r²SCAN run on low quartz (silica), Ge–Li complex (Ge(Si)–Li(i)), in the q = -1 charge state (remark: such values missed their lab check) finished: initial-state shift in Si 2p core-electron binding energy (ΔCEBE) from its perfect-crystal value, for a single atom 3.4 Å from the defect center = -1.28 eV, initial-state shift in Si 2p core-electron binding energy (ΔCEBE) from its perfect-crystal value, for a single atom 3.5 Å from the defect center = -2.27 eV, initial-state shift in O 1s core-electron binding energy (ΔCEBE) from its perfect-crystal value, for a single atom 3.6 Å from the defect center = -0.81 eV, initial-state O 1s core-level binding-energy shift relative to the perfect crystal (single atom 3.7 Å from the defect center, lower value of the 2 inequivalent sites at that distance) = -1.30 eV, initial-state O 1s core-level binding energy shift relative to the pristine crystal for an atom 3.7 Å from the defect center (higher value of 2 inequivalent site types at that distance) = -0.84 eV, initial-state shift in O 1s core-electron binding energy (ΔCEBE) from its perfect-crystal value, for a single atom 4.1 Å from the defect center = -0.53 eV